* the gas-phase dissociation P(OH)(OiPr)2 → P(OH)(OiPr) + OiPr: r2SCAN-D4//ωB97X-D3(BJ) (remark: not checked against measurements) BDE at 0 K 3.77 eV